Calculated properties

Task: estimate the r²SCAN+rVV10 result for an I atom (in HISi; bonded to Si) of reacted SiH2I2 (split into H3IO2Si (with H2O2 from the slab, with no bond to the surface), H (on Ge) and I (on Ge)) on OH/H-terminated Ge(100)-(2×1) (one of each per dimer, all OH on the same side of the dimer row) (surface concentration Γ = 0.78 nm⁻²) (remark: other products may be lower).
Answer: r(I-Si) 2.47 angstrom and z coordinate relative to the highest non-hydrogen atom of the slab without adsorbate 2.6 angstrom